Ru in Fm-3m, in biaxial tension in (110), equal strains in the plane, free along its normal | DFT (PBEsol) (remark: past the first instability in r2SCAN) | in-plane Cauchy stress (σ<sub>1</sub> + σ<sub>2</sub>)/2 under 16% biaxial strain: 46.4 GPa
rhombohedral LiTaO<sub>3</sub> in R3c, No. 161, LiNbO<sub>3</sub> structure, (0001) biaxial tension, equal in-plane strains, zero out-of-plane normal stress | r2SCAN meta-GGA (remark: the structure may change to another form before the highest stress; past the first instability in r2SCAN) | in-plane Cauchy stress (σ<sub>1</sub> + σ<sub>2</sub>)/2 under 23% biaxial strain: 26.8 GPa | in-plane Cauchy stress (σ<sub>1</sub> + σ<sub>2</sub>)/2 under 23.5% biaxial strain: 26.7 GPa | in-plane Cauchy stress (σ<sub>1</sub> + σ<sub>2</sub>)/2 under 24% biaxial strain: 23.6 GPa
WC in P-6m2, WC-type structure, in biaxial tension in (0001), equal strains in the plane, free along its normal | r2SCAN meta-GGA (remark: past the first instability in r2SCAN) | in-plane Cauchy stress (σ<sub>1</sub> + σ<sub>2</sub>)/2 under 16% biaxial strain: 71.3 GPa | in-plane Cauchy stress (σ<sub>1</sub> + σ<sub>2</sub>)/2 under 18% biaxial strain: 72.6 GPa | in-plane Cauchy stress (σ<sub>1</sub> + σ<sub>2</sub>)/2 under 20% biaxial strain: 72.5 GPa | in-plane Cauchy stress (σ<sub>1</sub> + σ<sub>2</sub>)/2 under 22% biaxial strain: 69.4 GPa